ThIrBi (F-43m) was studied in derived from the RPA on a second structure type (on r²SCAN's orbitals), where its absolute RPA energy difference relative to the ZrBeSi-type structure equals 352 meV/atom.
CuCdP (F-43m) was studied in derived from the RPA on a second structure type (on r²SCAN's orbitals), where its absolute RPA energy difference relative to the ZrBeSi-type structure equals 58 meV/atom.
Within derived from the RPA on a second structure type (on r²SCAN's orbitals), half-Heusler BiNiMg is found to have an absolute RPA energy difference relative to the ZrBeSi-type structure of 195 meV/atom.